First-principles data

r2SCAN gives C on O's site near the interface of amorphous Al2O3 on amorphous InGa3Zn2O8 (1.0 Å into the amorphous InGa3Zn2O8 from interface 1) (remark: one site in one model; one charge is only metastable; the glass itself may hold the carrier; the same calculation in HSE06 missed its lab check) a -1/-2 trap level above the valence band edge of amorphous InGa₃Zn₂O₈ of 1.96 eV.
TASK on r2SCAN geometries gives InGaZnO4 (R3m) with Sc on 6.25% of the Zn sites (7.7×10²⁰ cm⁻³) (crystal with Ga and Zn in separate layers, periodic array of neutral dopants, at the undoped r2SCAN lattice, no spin-orbit coupling) (remark: not checked against measurements) an average energy above the valence band maximum of the Sc d level in the conduction band of 5.82 eV, a bottom of the Sc d level in the conduction band, measured from the valence band maximum of 5.80 eV, an upper edge of the scandium d resonance in the conduction band with respect to the valence-band maximum of 5.88 eV, a fractional occupation of the Sc d level in the conduction band of 0.0 % and a percentage scandium character of the resonant Sc d level in the conduction band of 75 %.
harmonic transition-state theory on r2SCAN+rVV10//rev-vdW-DF2 predicts that the elementary step SiH₃N(CH₃)₂* → N(CH₃)₂* + SiH₃* on CoSi(100) (Co/Si termination) precovered with 3.4 CO per nm² (1.17 nm² cell) (remark: the same calculation in rev-vdW-DF2 missed its lab check on clean surfaces' barriers; an adsorbed state may be short-lived; it may split as it lands; the energy of spin polarization is rev-vdW-DF2's; only an estimate, as no saddle converged; the slab's lower magnetic state isn't used; may be too fast, as any rise to the separated fragments isn't counted) has a log10 k_fwd (s⁻¹) at 200 °C of 0.2, a log10 k_fwd (s⁻¹) at 300 °C of 2.5 and a log10 k_fwd (s⁻¹) at 400 °C of 4.2.
r2SCAN+rVV10 on r2SCAN geometries gives amorphous TiSi₂O₆ with one added Rh atom (charge +3, Fermi level at mid-gap, mean over cells' lowest sites) (remark: not checked against measurements; a learned potential made the glass) an insertion energy relative to bulk Rh of 3.32 eV and a solution energy relative to an isolated Rh atom of -2.47 eV.
RPBE gives a single W adatom on Pt(111) under 3% of biaxial compression (remark: not checked against measurements) an activation energy for adatom hopping along the easiest direction of 0.158 eV and an adatom–substrate atom exchange barrier of 0.663 eV.
HSE06 predicts that a Zr atom occupying a Si lattice site neighboring a Hf atom occupying a Si lattice site in α-quartz silica (charge +1, spin 1/2, about C1 symmetry, nucleus: Zr with 6 O at 1.90 to 2.82 Å, part of the defect, 2.19 Å from the atom with the most spin) (remark: the isotropic part is numerically unsure by about 3 MHz; the isotropic part lacks core polarization) has a ⁹¹Zr principal hyperfine coupling constant of smallest magnitude of 17.7 MHz, a ⁹¹Zr hyperfine interaction tensor eigenvalue of second-largest magnitude of 18.3 MHz and a zirconium-91 principal hyperfine coupling (largest in magnitude) of 18.7 MHz.
ωB97M-V//r2SCAN+rVV10 gives the reaction O-H* + Ta(NtBu)(NEt2)3 → O-Ta(NtBu)(NEt2)2* + HNEt2 (first ligand exchange) on amorphous HfO₂ surface with an OH density of 6.7 nm⁻² (1.19 nm² cell) (remark: r2SCAN+rVV10 missed its lab check on barriers; a barrierless path may exist; one patch of a glass that a learned potential made; other bonds change too) an overall reaction barrier, maximum energy rise from any state to a subsequent state, including product desorption of 0.82 eV.
HSE06 on r2SCAN geometries predicts that an In atom (bonded to 5 O; 2.67 Å from the defect) at interstitial H (charge -1; as a hydroxyl; nearest metals Zn at 2.6 Å, In at 2.7 Å, Ga at 3.4 Å, Ga at 3.5 Å and Zn at 3.6 Å) in low-density amorphous InGaZnO₄ (5.24 g/cm³) (remark: such values missed their lab check, which had only other elements; a learned potential made the glass; metals trap two of the electrons, and in HSE06 such forms are almost never as stable as charge +1; includes a lasting rearrangement of the glass) has a ¹¹⁵In quadrupolar coupling constant C_Q of 292 MHz.